{"formula": "oxygen vacancy near the a-HfO2/a-In3GaZn2O8 interface", "case": "distance to interface 1 = 2.9 Å, in a-In3GaZn2O8, nearest neighbors 2 × Ga, 2 × In", "xc": "hybrid DFT (HSE06)", "remark": "one site in one model; shallow levels aren't counted; includes a wider rearrangement of the stack; a lower structure may be missing", "equilibrium charge state over the entire bandgap of amorphous In3GaZn2O8 [e]": 2}
{"formula": "interstitial hydrogen near the interface between amorphous Al2O3 and the underlying amorphous In3GaZn2O8", "case": "on the a-In3GaZn2O8 side, 0.5 Å from interface 1, bonds: 1 O at charge +1, 1 Ga and 1 Zn at charge -1", "xc": "HISS", "remark": "one site in one model; shallow levels aren't counted", "equilibrium charge state over the entire bandgap of amorphous In3GaZn2O8 [e]": 1}